According to DFT-PBE, orthorhombic TlNbS3 [Pnma, No. 62] has a formation energy of -0.76 eV per atom.

At the DFT-PBEsol level, orthorhombic NaIO2F2 [Cmcm, No. 63] (ε_biax = +2.4% in the (010) plane, all other strains zero) shows a static dielectric constant of 9.0.

At the MACE-MPA-0+D3(BJ) (machine-learned potential) level, Ga2TeSe [P3m1] (+2.4% biaxial strain in the (0001) plane) shows a volume of 27.8 Å³ per atom.

At the DFT-PBEsol level, rhombohedral MgZn2O3 [R3, No. 146] (at 5 GPa) shows a mean electron effective mass of 0.23 electron masses.

At the DFT-PBE level, trigonal TiSnSe [P3m1, No. 156] (remark: without LO-TO splitting) shows a highest zone-center phonon frequency of 288 cm⁻¹.

According to DFT (r2SCAN), W2Mo2BP [P21] has a lattice constant a of 5.533 Å, a lattice constant b of 5.036 Å, a lattice constant c of 6.299 Å, a density of 11.85 g/cm³, a mean distance to the nearest neighbour of 2.281 Å and a β of the conventional cell of 106.1 °.

According to rev-vdW-DF2, orthorhombic TaW [Cmmm, No. 65] (biaxial ε∥ = -1.2%, (001) plane) has a density of states within about 0.2 eV of the Fermi level of 0.723 states/eV per atom, a mean Fermi velocity of 6.574 10⁵ m/s, an energy relative to the unstrained cell of 4.502 meV/atom and a mean in-plane stress, positive in tension of -3.945 GPa.

According to DFT (LDA), trigonal MgCdHgS3 [P3m1, No. 156] has a calculated smallest direct gap of 0.823 eV.